r2SCAN gives an O atom (bonded to 2 In and 1 Zn; to 2 In, 1 Ga and 1 Zn without the defect; 2.94 Å from the defect) at an O vacancy (charge 0; the missing O was bonded to 1 In and 1 Ga; nearest metals In at 1.6 Å, Ga at 1.6 Å, In at 3.2 Å, Zn at 3.6 Å and Ga at 3.8 Å) in low-density a-InGaZnO4 model with ρ = 4.75 g·cm⁻³ (remark: such values missed their lab check; a learned potential made the glass) a ¹⁷O NMR quadrupolar coupling parameter C_Q of 3.98 MHz and a η (EFG) of 0.73.